Calculated properties

Sn3Ag6Au2Cu (C2/m, no. 12) | PBEsol (remark: doubtful: the cell and its end members may not have kept one structure) | energy of mixing ΔE_mix (reference states: AuAg2Sn and CuAg2Sn, both in space group P4/mmm): 4.602 meV per atom